## clean (110) surface of molybdenum, intact adsorbed SiF4, coverage 0.89 per nm²
r²SCAN on r²SCAN+rVV10 geometries results
remark: at best metastable, as a reacted form is lower
work function of the adsorbate-covered surface: 5.08 eV